Formula; Space group; System; Functional; Remark; Result; measured
tetragonal Mg4PbP2As2; #123; Vac_P[0], 36 atoms per supercell; r²SCAN; doubtful: the cells may differ in a second way, such as a distortion that only some of them made, so their differences needn't come from the stated change; electronic DOS in a window of about ±0.4 eV centered on the Fermi energy 0.232 states/eV per atom; -
chalcopyrite MgSiP2; I-42d; neutral P vacancy, 32-atom cell; PBEsol; -; max. displacement of host atoms 0.381 Å; -
Al; -; (0001)-oriented film, around 7 angstroms thick, outermost aluminum swapped out for indium; PBEsol; -; "mean nearest-neighbor separation 2.824 Å; height difference Δz between the highest and lowest atoms 5.677 Å; minimum distance d_min from a substitution site to any atom in the rest of the slab 3.273 Å"; -
MnP-type CrP; -; (100) surface, 8.0 Å thick film; PBE; doubtful; WF 4.91 eV; -
trigonal Ti3Mo3Al2C4; #156; W_Mo (site 3 of 3), 1 out of 12; r²SCAN; -; substitutional energy 0.22 eV; -
orthorhombic In2AlAs2Sb; #44; (010) surface, 4.3 Å thick film; r²SCAN; -; computed minimum vertical band gap 1.293 eV; -
Tl4O3; P21/m; sheet, 1 layer; LDA; -; VBM depth below vacuum 4.88 eV; -
rhombohedral WTi3C4; #166; Ta_Ti (site 2 of 2), 1 out of 12; rVV10; doubtful: it includes the strain energy of another functional's geometry; substitutional energy 0.31 eV; -
monoclinic Te2GeO6; #14; (010) surface, 10.3 Å thick film; HSE06@PBE; -; computed bandgap 3.99 eV; -
IrCu; P4/mmm; (110) surface, 7.5 Å film; PBE; doubtful: it includes the strain energy of another functional's geometry; surface energy γ 2.08 J m-2; -
rhombohedral In2GaAl2As5; #160; (11-20) surface, 4.1 Å thick film; LDA; -; VBM depth below vacuum 5.49 eV; -
ZrSiO4; I41/amd; (110) surface, 7.1 Å film; PBE; -; VBM depth below vacuum 7.76 eV; -
4H-PbI2; -; two-dimensional (2D) nanosheet, 2-layer-thick film; PBE+D3(BJ); -; "mean nearest-neighbor separation 3.242 Å; height difference Δz between the highest and lowest atoms 10.83 Å; average spacing between neighboring layers 7.032 Å"; -
GaAl4Sb5; Cm; Si substituting for Sb (next to 2 Al and 2 Ga), 1 in 15; r²SCAN; -; "a 7.492 Å; length of lattice vector b 21.75 Å; lattice parameter c 4.330 Å; ⟨dNN⟩ (dopant site, 4-fold coordination) 2.446 Å; change in cell volume per atom -1.755 %"; -
bcc Ta; -; (001) surface, 5.0 Å thick film; EAM (force field); -; surface energy γ 2.03 J m-2; Ta (bcc, Im-3m): mean surface energy = 2.9 J/m² (value for 0 K)
monoclinic Ni2P2S3Te3; #8; -; rev-vdW-DF2; doubtful; electronic DOS in a window of about ±0.2 eV centered on the Fermi energy 0.391 states/eV per atom; -